When the H interstitial near the amorphous HfO2/monolayer WS2 interface (monolayer WS2, 0.4 Å from interface 2, O CN = 1 at q = +1, Hf CN = 1 at q = -1) is calculated with TASK (remark: one site in one model; a metastable level in HSE06; the same calculation in HSE06 missed its lab check), the defect level (0/-1) above the valence band edge of monolayer WS2 is 1.45 eV.